At the PBE level, the lanthanum aluminum oxide LaAlO3 (space group I4/mcm, no. 140) (uniaxial strain ∥ [001]: +2%, transverse dimensions constant) shows a mean distance to the nearest neighbour of 2.058 Å, a shortest distance from O to its first shell of neighbours of 1.928 Å and a longest distance from O to its first shell of neighbours of 1.960 Å.
According to PBEsol, brookite TiO2 (space group Pbca) (+1.6% biaxial strain in the (010) plane, other dimensions held) has a mean distance to the nearest neighbour of 1.890 Å, a shortest distance from O to its first shell of neighbours of 1.868 Å and a longest distance from O to its first shell of neighbours of 2.092 Å.
At the PBEsol level, the silver copper chloride AgCuCl2 (space group P3m1, no. 156) (keeping the AgCuBr2 lattice) shows a mean distance to the nearest neighbour of 2.452 Å and a mean distance from the Cl site to its 4 nearest neighbours of 2.548 Å.
At the PBE level, Ag2Na2Cl3Br (space group Pmm2) (on the lattice of Ag2Cu2Cl3Br) shows a mean distance to the nearest neighbour of 2.666 Å and a mean distance from the Na site to its 6 nearest neighbours of 2.735 Å.
At the r²SCAN level, rock-salt ZnO (space group Fm-3m) (remark: doubtful) shows a mean distance to the nearest neighbour of 2.139 Å and a mean distance from the Zn site to its 6 nearest neighbours of 2.139 Å.
At the r²SCAN level, the strontium zirconium hafnium oxide Sr3ZrHf2O9 (space group P4/mmm, no. 123) (keeping the Sr3ZrTi2O9 lattice) shows a mean distance to the nearest neighbour of 2.160 Å and a mean distance from the Hf site to its 6 nearest neighbours of 1.998 Å.
At the r²SCAN level, Ge1 O4 Zr1 (space group I-4m2, no. 119) (under biaxial strain of +3% in the (110) plane, other dimensions fixed) shows a mean distance to the nearest neighbour of 1.966 Å, a shortest distance from O to its first shell of neighbours of 1.920 Å and a longest distance from O to its first shell of neighbours of 2.454 Å.
At the PBE level, NiAs-type NiS (sheared by +3.6% between the [11-20] and [1-100] axes) shows a mean distance to the nearest neighbour of 2.351 Å, a shortest distance from S to its first shell of neighbours of 2.351 Å and a longest distance from S to its first shell of neighbours of 2.407 Å.
According to PBEsol, intermetallic TiFe (space group Pm-3m, no. 221) (under biaxial strain of +3.6% in the (001) plane, other dimensions fixed) has a mean distance to the nearest neighbour of 2.587 Å, a shortest distance from Fe to its first shell of neighbours of 2.587 Å and a longest distance from Fe to its first shell of neighbours of 2.587 Å.
At the PBE level, the indium gallium aluminum oxide InGaAl2O6 (space group R3, no. 146) (uniaxial strain ∥ [11-20]: +3%, transverse dimensions constant) shows a mean distance to the nearest neighbour of 1.941 Å, a shortest distance from Ga to its first shell of neighbours of 1.984 Å and a longest distance from Ga to its first shell of neighbours of 2.127 Å.
At the PBEsol level, the lithium ruthenium silicide LiRu3Si2 (space group P6/mmm, no. 191) (keeping the YRu3Si2 lattice) shows a mean distance to the nearest neighbour of 2.534 Å and a mean distance from the Li site to its 20 nearest neighbours of 3.286 Å.
At the PBE level, intermetallic FeRuCo3Ni3 (space group P-4m2, no. 115) (uniaxial strain ∥ [100]: +2%, transverse dimensions constant) shows a mean distance to the nearest neighbour of 2.504 Å, a shortest distance from Ru to its first shell of neighbours of 2.533 Å and a longest distance from Ru to its first shell of neighbours of 2.577 Å.
At the PBEsol level, LiAlFe4Se8 (space group F-43m) (on the lattice of LiAlCo4Se8) shows a mean distance to the nearest neighbour of 2.370 Å and a mean distance from the Fe site to its 6 nearest neighbours of 2.392 Å.
At the r²SCAN level, the yttrium scandium aluminum oxide YScAl2O6 (space group P-3m1, no. 164) (keeping the YLuAl2O6 lattice) shows a mean distance to the nearest neighbour of 1.938 Å and a mean distance from the Sc site to its 6 nearest neighbours of 2.189 Å.
At the PBE level, the barium zirconium tin oxide Ba3ZrSn2O9 (space group Cmmm, no. 65) (keeping the Ba3ZrTi2O9 lattice) shows a mean distance to the nearest neighbour of 2.212 Å and a mean distance from the Sn site to its 6 nearest neighbours of 2.047 Å.
According to PBE, Hg1 O2 Sb1 (space group R-3m, no. 166) has a mean distance to the nearest neighbour of 2.505 Å, a lattice constant a of 3.417 Å and a mean distance from the O site to its 6 nearest neighbours of 2.488 Å.